[r2SCAN+rVV10] one Bi atom on a free-standing 1H-WS2 sheet with an O impurity on one S site of the upper surface, landing site when arriving from above, periodic 81-atom sheet: ε_HOMO relative to E_vac on the atom's side = -5.25 eV, lowest unoccupied eigenvalue aligned to the electrostatic vacuum potential on the atom's side = -4.02 eV